{"formula": "Be2ZnCdS4", "sg": "Pm", "case": "on the lattice of Be2ZnCdSe4", "xc": "DFT-PBEsol", "remark": "without LO-TO splitting", "highest optical phonon frequency at Γ [1/cm]": 480}